First-principles data

| Compound | Space group | System | Functional | Remark | Defect formation enthalpy ΔHf [eV] |
|---|---|---|---|---|---|
| Ti5Ta5Si6 | Amm2 | neutral Ti_Ta (next to 5 Si, 4 Ta and 6 Ti), 32-atom cell, from the pure elements | HSE | doubtful: it includes the strain energy of another functional's geometry | -0.2 |
| TaCo2Ni | P4/mmm | neutral V_Ta, 32-atom cell, from the pure elements | BEEF-vdW | doubtful: it includes the strain energy of another functional's geometry | 3.3 |
| Mg2Fe3P | R-3m | neutral V_P, 24-atom cell, from the pure elements | LDA | not the ground state; doubtful: it includes the strain energy of another functional's geometry | 4.8 |
| Rh4PtGa5 | P4/mmm | neutral C interstitial, 40-atom cell, from the pure elements | r2SCAN+SOC | doubtful: it includes the strain energy of another functional's geometry | 3.1 |
| Al3B3P4As2 | Cm | neutral V_Al (site 1 of 3), 48-atom cell, from the pure elements | SevenNet-l3i5 (machine-learned potential) | - | 0.7 |
| Sc2ZrIr9 | P4/mmm | neutral V_Ir (site 1 of 4), 24-atom cell, from the pure elements | r2SCAN+SOC | - | 2.4 |
| TlAlI4 | P2_1/c | neutral Al_Tl, 24-atom cell, from the pure elements | GGA-PBEsol | - | 1.5 |
| Ba2MgGa4Al3 | P-4m2 | neutral V_Ba, 30-atom cell, from the pure elements | HSE | doubtful: it includes the strain energy of another functional's geometry | 3.5 |